[MACE-MPA-0 (machine-learned potential)] orthorhombic Bi₂O₅ in Cmmm: G_Hill = 20.38 GPa, Young's modulus E in the Hill approximation = 56.17 GPa, Hill-averaged Poisson ratio = 0.378, polycrystalline longitudinal sound velocity = 3.972 km/s, aggregate shear-wave velocity VS = 1.758 km/s, Debye temperature ΘD from the average sound velocity = 225.8 K
[PW91] orthorhombic Ag₄In in Ccce: average DOS within approximately ±0.2 eV of the Fermi level = 0.279 states/eV per atom
[PBEsol] rhombohedral CdSnP₂ in R3m, -1.5% [0001] uniaxial strain: length of lattice vector a = 4.182 Å, cell parameter along the c axis = 19.90 Å, ρ = 4.843 g/cm^3, average distance from each atom to its closest neighbor = 2.492 Å, shortest Cd–neighbor distance in the first coordination shell = 2.482 Å, longest center-to-vertex distance in the Cd coordination polyhedron = 2.604 Å; vs experiment: unstrained CdSnP2 (chalcopyrite, I-42d): density 4.86 g/cm³ (from lattice constants)
[r2SCAN] monoclinic YScAlInN₄ in Cm, +2.4% [001] uniaxial strain: length of lattice vector a = 10.55 Å, lattice constant b = 3.149 Å, cell parameter along the c axis = 5.922 Å, ρ = 5.621 g/cm^3, average distance from each atom to its closest neighbor = 2.127 Å, shortest Al–neighbor distance in the first coordination shell = 1.916 Å
[PBEsol] trigonal Ru₂Ni in P3̄m1: bulk elastic modulus = 289 GPa
[SCAN] orthorhombic Ba₂Hf₂O₅S in Pmmm: computed energy band gap = 2.59 eV
[PBE+D3(BJ)] MgSiN2 in P-6m2: enthalpy of formation = 0.39 eV atom⁻¹
[optB88-vdW] Zr3TiS8 in Amm2, at 1.5 GPa: atomic volume = 20.0 Å3/atom